Simulation summary

Q: What does r²SCAN+rVV10 give for amorphous Si0.71Ca0.21Al0.08O1.75 (remark: a learned potential made the glass)?
A: The gravimetric density is 2.490 g/cm3, the elastic modulus (E) is 66.5 GPa, the mean number of nearest neighbours around a cation is 4.40, the mean bond length is 1.852 angstrom and the per-atom formation energy is -3.08 eV atom⁻¹.

Task: estimate the r²SCAN+rVV10 result for amorphous Ti0.43Zr0.29Hf0.28O2 (remark: a learned potential made the glass).
Answer: gravimetric density 5.987 g/cm3, elastic modulus (E) 133 GPa, mean number of nearest neighbours around a cation 6.19, mean bond length 2.054 angstrom and per-atom formation energy -3.52 eV atom⁻¹

Q: What does r²SCAN+rVV10 give for amorphous Al0.32La0.26Ba0.21Zr0.21O1.5 (remark: a learned potential made the glass)?
A: The gravimetric density is 4.988 g/cm3, the elastic modulus (E) is 77.0 GPa, the mean number of nearest neighbours around a cation is 5.79, the mean bond length is 2.315 angstrom and the per-atom formation energy is -3.45 eV atom⁻¹.

Q: What does a learned potential give for amorphous Ge0.17As0.18Se0.65?
A: The specific mass is 4.032 g/cm3, the number density n is 31.47 atoms/nm³ and the average coordination number is 2.527.

Q: What does r²SCAN+rVV10 give for amorphous Al74Si18B8 oxynitride with 34% N (remark: a learned potential made the glass)?
A: The gravimetric density is 2.960 g/cm3, the elastic modulus (E) is 165 GPa, the mean number of nearest neighbours around a cation is 4.17, the mean bond length is 1.787 angstrom and the per-atom formation energy is -2.41 eV atom⁻¹.

Task: estimate the r²SCAN+rVV10 result for amorphous Si0.5La0.34B0.16O1.75 (remark: a learned potential made the glass).
Answer: gravimetric density 3.945 g/cm3, elastic modulus (E) 67.6 GPa, mean number of nearest neighbours around a cation 4.96, mean bond length 2.042 angstrom and per-atom formation energy -3.22 eV atom⁻¹

Task: estimate the r2SCAN meta-GGA result for amorphous W0.56Pd0.05N0.39 (remark: a learned potential made the glass).
Answer: gravimetric density 14.55 g/cm3 and per-atom formation energy 0.00135 eV atom⁻¹

Task: estimate the r²SCAN+rVV10 result for amorphous Ge46S40Te14 (remark: a learned potential made the glass).
Answer: gravimetric density 4.094 g/cm3, elastic modulus (E) 29.9 GPa, average coordination number 2.89, mean bond length 2.440 angstrom and per-atom formation energy -0.123 eV atom⁻¹

Task: estimate the r²SCAN+rVV10 result for amorphous AlLaOxNy (Al:La = 63:37, O:N = 83:17) (remark: a learned potential made the glass).
Answer: gravimetric density 4.564 g/cm3, elastic modulus (E) 105 GPa, mean number of nearest neighbours around a cation 5.06, mean bond length 2.148 angstrom and per-atom formation energy -3.06 eV atom⁻¹

Q: What does r2SCAN meta-GGA give for amorphous Fe40Co35Zr16Mo9 (remark: a learned potential made the glass)?
A: The gravimetric density is 8.102 g/cm3, the average coordination number is 12.5, the mean bond length is 2.690 angstrom and the per-atom formation energy is 0.0683 eV atom⁻¹.

Task: estimate the r2SCAN meta-GGA result for amorphous Zr0.6Fe0.26Pd0.14 (remark: a learned potential made the glass).
Answer: gravimetric density 7.410 g/cm3, average coordination number 12.3, mean bond length 2.996 angstrom and per-atom formation energy -0.105 eV atom⁻¹

Task: estimate the r²SCAN+rVV10 result for amorphous Zn0.5Al0.28Sn0.15Ga0.07O1.325 (remark: a learned potential made the glass).
Answer: gravimetric density 5.051 g/cm3, elastic modulus (E) 113 GPa, mean number of nearest neighbours around a cation 4.57, mean bond length 1.947 angstrom and per-atom formation energy -2.12 eV atom⁻¹